Computed values

In3Al3P2As4 (P3m1), Si substituting for P (next to 4 Al), 1 in 6 | r2SCAN+D3(BJ)-ATM (remark: doubtful) | substitution energy E_sub: 2.34 eV